Computed values

compound  space group  system  functional  mean nearest-neighbour distance [Å]  distance between the top and bottom atomic planes of the slab [Å]  smallest interatomic separation [Å]
ZrTaNb2N4  P3m1  (11-20) surface, 7.5 Å film  PBEsol  2.099  6.178  1.985